Formula; Symmetry; System; Functional; Result
LaFe3Ge2 (lanthanum iron germanide); P63/mmc; spins ferromagnetic; GGA-PBEsol; average volume per atom 16.2 Å3/atom
Ti-Ni-Cu compound TiNi5Cu2; I4/mmm; -1.6% biaxial strain in the (001) plane; HSE; "density of electronic states g(E) within roughly 0.2 eV on either side of the Fermi level 0.284 states/eV per atom; strain energy E_s 3.194 meV/atom; avg. in-plane stress (+ = tension) -2.920 GPa"
Hf4TaC5 (hafnium tantalum carbide); I4/m; -; LDA; density of electronic states g(E) within roughly 0.2 eV on either side of the Fermi level 0.188 states/eV per atom
BiAsSe; Pnma; -; LDA (VWN); density of electronic states g(E) within roughly 0.4 eV on either side of the Fermi level 0.121 states/eV per atom